DFT results

BFO [R3c, no. 161] / PBEsol (remark: not the ground state) / formation energy -1.26 eV/atom
rhombohedral barium titanium oxide / PBE / formation energy -3.07 eV/atom [lab value: BaTiO3 (P4mm): formation enthalpy = -1659.8 kJ/mol, or -3.4405 eV/atom (298 K)]
Al$_{3}$N$_{2}$Sb [P3m1, no. 156] / PET-MAD-S 1.6 (machine-learned potential) / formation energy -0.86 eV/atom
GaBNP [P3m1, no. 156] / rev-vdW-DF2 / formation energy 0.26 eV/atom
HfZr$_{3}$AlN$_{3}$ [P$\bar{6}$m2, no. 187] / optB88-vdW / formation energy -1.76 eV/atom
LaLuTa2O8 [P2] / PBE / formation energy -3.23 eV/atom
MgZn5Se6 [R3] / PBEsol / formation energy -0.75 eV/atom
TiO2 [P42/nmc] / SevenNet-0 (machine-learned potential) / formation energy -2.97 eV/atom [lab value: TiO2 (rutile, P42/mnm): formation enthalpy = -218 kcal/mol, or -3.15 eV/atom]
Cu$_{2}$PbSnTe$_{4}$ [I$\bar{4}$, no. 82] / PET-OMAD-S (machine-learned potential) / formation energy -0.05 eV/atom
Mn$_{3}$As$_{4}$O$_{6}$F$_{6}$ [I$\bar{4}$3m, no. 217] / PBE+U / formation energy -2.22 eV/atom
Ti3NbO8 [P-4m2] / PBE (remark: doubtful: it includes the strain energy of another functional's geometry) / formation energy -2.96 eV/atom
ordered Sn$_{0.25}$Ge$_{0.75}$Se [Cm, no. 8] / PBEsol / formation energy -0.29 eV/atom
ScInS$_{2}$Se [P2/m, no. 10] / PBEsol / formation energy -1.01 eV/atom
PbZn$_{4}$S$_{5}$ [R3m, no. 160] / SevenNet-0 (machine-learned potential) / formation energy -0.70 eV/atom
V$_{3}$MoO$_{6}$ [R3, no. 146] / PBEsol / formation energy -2.23 eV/atom
ordered Ge$_{0.5}$Sn$_{0.5}$O [P4mm, no. 99] / vdW-DF-cx / formation energy -1.28 eV/atom